[RPBE] Ti diffusion along the coincidence interface of Mo(001) with TiN(001), commensurate 8:9 interface supercell, rotated 45°, TiN strained -0.7%/-0.7% (remark: the same calculation in r2SCAN missed its lab check; an idealized interface): migration barrier of the pair of substitutional Ti and a vacancy on Mo sites (along [010]) = 1.68 eV, migration barrier of the pair of substitutional Ti and a vacancy on Mo sites (along [-100]) = 1.68 eV, migration barrier of the Ti interstitial or interstitialcy (along [010]) = 2.19 eV, migration barrier of the Ti interstitial or interstitialcy (along [-100]) = 2.19 eV